{"compound": "ZnCr₂O₄", "space_group": "Fd-3m, #227", "method": "r2SCAN+D4, with HSE06's ε∞", "static dielectric constant": 9.2}
{"compound": "NiO", "space_group": "Fm-3m", "method": "revPBE+D3", "remark": "D3 may have made this false; of the electrons alone, at long wavelengths", "optical refractive index": 3.99, "Δn": 0.000, "measured": "refractive index = 2.37 (at 670.8 nm), size of the birefringence = 0.003 (at 590 nm, thin layer, single antiferromagnetic domain below Néel temperature, optic axis [111], approximate)"}